Simulation summary

compound  symmetry  functional  remark  result
Cu2BaO2  I41/amd  r2SCAN  -  Wulff shape elongation 1.04; equilibrium crystal shape (ECS) flatness 1; fractional area of the dominant set of symmetry-equivalent faces on the Wulff polyhedron 36 %; mean surface energy of the equilibrium morphology 0.71 J m⁻²; E_form (5 nm NP) -1.402 eV per atom; sphericity Ψ of the equilibrium particle shape 0.94
CdHg  R-3m  r2SCAN  -  Wulff shape elongation 1.34; equilibrium crystal shape (ECS) flatness 1; mean surface energy of the equilibrium morphology 0.39 J m⁻²; E_form (5 nm NP) 0.075 eV per atom; sphericity Ψ of the equilibrium particle shape 0.92
DyRbSe4  P4/nbm  r2SCAN+rVV10  with most of the surface rearranged  Wulff shape elongation 1; equilibrium crystal shape (ECS) flatness 1.12; fractional area of the dominant set of symmetry-equivalent faces on the Wulff polyhedron 31 %; mean surface energy of the equilibrium morphology 0.52 J m⁻²; E_form (5 nm NP) -1.258 eV per atom; sphericity Ψ of the equilibrium particle shape 0.94
SnHf2  I4/mcm  r2SCAN  -  Wulff shape elongation 1; equilibrium crystal shape (ECS) flatness 1.15; mean surface energy of the equilibrium morphology 1.583 J m⁻²; E_form (5 nm NP) -0.061 eV per atom; sphericity Ψ of the equilibrium particle shape 0.96
AlMn6Si  P4/mmm  r2SCAN  -  Wulff shape elongation 1.01; equilibrium crystal shape (ECS) flatness 1; mean surface energy of the equilibrium morphology 1.84 J m⁻²; E_form (5 nm NP) -0.045 eV per atom; sphericity Ψ of the equilibrium particle shape 0.93
MnBO3  C2/c  r2SCAN  -  Wulff shape elongation 1.14; equilibrium crystal shape (ECS) flatness 1.89; fractional area of the dominant set of symmetry-equivalent faces on the Wulff polyhedron 45 %; mean surface energy of the equilibrium morphology 0.67 J m⁻²; E_form (5 nm NP) -2.261 eV per atom; sphericity Ψ of the equilibrium particle shape 0.787
Mn3N4  Pnma  r2SCAN  -  Wulff shape elongation 1.06; equilibrium crystal shape (ECS) flatness 1.06; fractional area of the dominant set of symmetry-equivalent faces on the Wulff polyhedron 29 %; mean surface energy of the equilibrium morphology 1.624 J m⁻²; E_form (5 nm NP) -0.197 eV per atom; sphericity Ψ of the equilibrium particle shape 0.94
wolframite-type NbScO4  P2/c  r2SCAN  -  Wulff shape elongation 1.225; equilibrium crystal shape (ECS) flatness 1.2; fractional area of the dominant set of symmetry-equivalent faces on the Wulff polyhedron 23 %; mean surface energy of the equilibrium morphology 1.15 J m⁻²; E_form (5 nm NP) -3.264 eV per atom; sphericity Ψ of the equilibrium particle shape 0.93
BaLa5Se8  I-4  r2SCAN+rVV10  -  Wulff shape elongation 1.02; equilibrium crystal shape (ECS) flatness 1; mean surface energy of the equilibrium morphology 0.78 J m⁻²; E_form (5 nm NP) -2.186 eV per atom; sphericity Ψ of the equilibrium particle shape 0.97; area fraction of {001} facets in the Wulff shape 5.6 %
ZnMgEu2  P4/mmm  r2SCAN+rVV10  -  Wulff shape elongation 1; equilibrium crystal shape (ECS) flatness 1.07; fractional area of the dominant set of symmetry-equivalent faces on the Wulff polyhedron 29 %; mean surface energy of the equilibrium morphology 0.875 J m⁻²; E_form (5 nm NP) -0.012 eV per atom; sphericity Ψ of the equilibrium particle shape 0.96
HfTi2N  Cmmm  r2SCAN  -  Wulff shape elongation 1.04; equilibrium crystal shape (ECS) flatness 1.07; fractional area of the dominant set of symmetry-equivalent faces on the Wulff polyhedron 19 %; mean surface energy of the equilibrium morphology 2.416 J m⁻²; E_form (5 nm NP) -0.833 eV per atom; sphericity Ψ of the equilibrium particle shape 0.94
Sc4SbTe3  I4/mmm  r2SCAN+rVV10  -  Wulff shape elongation 1; equilibrium crystal shape (ECS) flatness 1.09; mean surface energy of the equilibrium morphology 0.612 J m⁻²; E_form (5 nm NP) -1.135 eV per atom; sphericity Ψ of the equilibrium particle shape 0.83
FeB-type HfSi  Pnma  r2SCAN  -  Wulff shape elongation 1.18; equilibrium crystal shape (ECS) flatness 1.04; fractional area of the dominant set of symmetry-equivalent faces on the Wulff polyhedron 38 %; mean surface energy of the equilibrium morphology 1.812 J m⁻²; E_form (5 nm NP) -0.608 eV per atom; sphericity Ψ of the equilibrium particle shape 0.92
NiNb2S5  Cmcm  r2SCAN+rVV10  -  Wulff shape elongation 1.27; equilibrium crystal shape (ECS) flatness 3.67; fractional area of the dominant set of symmetry-equivalent faces on the Wulff polyhedron 61 %; mean surface energy of the equilibrium morphology 0.36 J m⁻²; E_form (5 nm NP) -0.962 eV per atom; sphericity Ψ of the equilibrium particle shape 0.68
Hf4ON  P21/c  r2SCAN  -  Wulff shape elongation 1.07; equilibrium crystal shape (ECS) flatness 1.1; mean surface energy of the equilibrium morphology 2.02 J m⁻²; E_form (5 nm NP) -1.370 eV per atom; sphericity Ψ of the equilibrium particle shape 0.94
Sc3Te2S  Immm  r2SCAN  -  Wulff shape elongation 1.18; equilibrium crystal shape (ECS) flatness 1.031; fractional area of the dominant set of symmetry-equivalent faces on the Wulff polyhedron 48 %; mean surface energy of the equilibrium morphology 0.43 J m⁻²; E_form (5 nm NP) -1.441 eV per atom; sphericity Ψ of the equilibrium particle shape 0.83
perovskite CrMn2SbO6  -  r2SCAN+U  -  Wulff shape elongation 1.073; mean surface energy of the equilibrium morphology 1.28 J m⁻²; E_form (5 nm NP) -1.888 eV per atom
Sn3InCa3  C2/m  r2SCAN+rVV10  -  Wulff shape elongation 1.21; equilibrium crystal shape (ECS) flatness 1.104; fractional area of the dominant set of symmetry-equivalent faces on the Wulff polyhedron 24 %; mean surface energy of the equilibrium morphology 0.66 J m⁻²; E_form (5 nm NP) -0.502 eV per atom; sphericity Ψ of the equilibrium particle shape 0.93
Pb7Hg  Fm-3m  r2SCAN+rVV10  -  Wulff shape elongation 1; equilibrium crystal shape (ECS) flatness 1; mean surface energy of the equilibrium morphology 0.499 J m⁻²; E_form (5 nm NP) 0.122 eV per atom; sphericity Ψ of the equilibrium particle shape 0.97
EuAuIn2  Cmcm  r2SCAN  -  Wulff shape elongation 1.09; equilibrium crystal shape (ECS) flatness 1.06; fractional area of the dominant set of symmetry-equivalent faces on the Wulff polyhedron 30 %; mean surface energy of the equilibrium morphology 0.778 J m⁻²; E_form (5 nm NP) -0.505 eV per atom; sphericity Ψ of the equilibrium particle shape 0.96
wolframite-type NiMoO4  P2/c  r2SCAN+U  -  Wulff shape elongation 1.197; equilibrium crystal shape (ECS) flatness 1.16; fractional area of the dominant set of symmetry-equivalent faces on the Wulff polyhedron 26 %; mean surface energy of the equilibrium morphology 0.81 J m⁻²; E_form (5 nm NP) -1.673 eV per atom; sphericity Ψ of the equilibrium particle shape 0.92
Fe11Si5  Pm-3m  r2SCAN  -  Wulff shape elongation 1; equilibrium crystal shape (ECS) flatness 1; mean surface energy of the equilibrium morphology 1.977 J m⁻²; E_form (5 nm NP) -0.002 eV per atom
Pa3Ge  Pm-3m  r2SCAN  -  Wulff shape elongation 1; equilibrium crystal shape (ECS) flatness 1; mean surface energy of the equilibrium morphology 1.495 J m⁻²; E_form (5 nm NP) -0.049 eV per atom; sphericity Ψ of the equilibrium particle shape 0.93
ZnBa2Si2O7  C2/c  r2SCAN+rVV10  -  Wulff shape elongation 1.25; equilibrium crystal shape (ECS) flatness 1.063; fractional area of the dominant set of symmetry-equivalent faces on the Wulff polyhedron 39 %; mean surface energy of the equilibrium morphology 1.04 J m⁻²; E_form (5 nm NP) -2.923 eV per atom; sphericity Ψ of the equilibrium particle shape 0.93
Al12Fe7  P-1  r2SCAN  -  Wulff shape elongation 1.06; equilibrium crystal shape (ECS) flatness 1.04; fractional area of the dominant set of symmetry-equivalent faces on the Wulff polyhedron 10 %; mean surface energy of the equilibrium morphology 1.765 J m⁻²; E_form (5 nm NP) -0.042 eV per atom; sphericity Ψ of the equilibrium particle shape 0.96
ZnZr3C  Cmcm  r2SCAN  -  Wulff shape elongation 1.08; equilibrium crystal shape (ECS) flatness 1.201; fractional area of the dominant set of symmetry-equivalent faces on the Wulff polyhedron 26 %; mean surface energy of the equilibrium morphology 1.89 J m⁻²; E_form (5 nm NP) -0.327 eV per atom; sphericity Ψ of the equilibrium particle shape 0.94
stannite SnHgCu2S4  -  r2SCAN+rVV10  -  Wulff shape elongation 1; equilibrium crystal shape (ECS) flatness 1.161; fractional area of the dominant set of symmetry-equivalent faces on the Wulff polyhedron 29 %; mean surface energy of the equilibrium morphology 0.57 J m⁻²; E_form (5 nm NP) -0.293 eV per atom; sphericity Ψ of the equilibrium particle shape 0.95
Nb2CuTe4  Pm  r2SCAN+rVV10  with most of the surface rearranged  Wulff shape elongation 1.02; equilibrium crystal shape (ECS) flatness 1.29; fractional area of the dominant set of symmetry-equivalent faces on the Wulff polyhedron 39 %; mean surface energy of the equilibrium morphology 0.53 J m⁻²; E_form (5 nm NP) -0.338 eV per atom; sphericity Ψ of the equilibrium particle shape 0.87
mullite-type Fe4Bi2O9  -  r2SCAN+rVV10  -  Wulff shape elongation 1.19; equilibrium crystal shape (ECS) flatness 1.02; fractional area of the dominant set of symmetry-equivalent faces on the Wulff polyhedron 32 %; mean surface energy of the equilibrium morphology 1.118 J m⁻²; E_form (5 nm NP) -1.472 eV per atom; sphericity Ψ of the equilibrium particle shape 0.94
orthorhombic MgLiN  -  r2SCAN  -  Wulff shape elongation 1.09; equilibrium crystal shape (ECS) flatness 1.04; fractional area of the dominant set of symmetry-equivalent faces on the Wulff polyhedron 50 %; mean surface energy of the equilibrium morphology 0.99 J m⁻²; E_form (5 nm NP) -0.688 eV per atom; sphericity Ψ of the equilibrium particle shape 0.863
Ir5TiSc2B2  P4/mbm  r2SCAN  -  Wulff shape elongation 1; equilibrium crystal shape (ECS) flatness 1.13; fractional area of the dominant set of symmetry-equivalent faces on the Wulff polyhedron 45 %; mean surface energy of the equilibrium morphology 2.42 J m⁻²; E_form (5 nm NP) -0.717 eV per atom; sphericity Ψ of the equilibrium particle shape 0.96
Ga2Sc4O  I4/mmm  r2SCAN  -  Wulff shape elongation 1; equilibrium crystal shape (ECS) flatness 1.28; fractional area of the dominant set of symmetry-equivalent faces on the Wulff polyhedron 30 %; mean surface energy of the equilibrium morphology 1.26 J m⁻²; E_form (5 nm NP) -1.158 eV per atom; sphericity Ψ of the equilibrium particle shape 0.93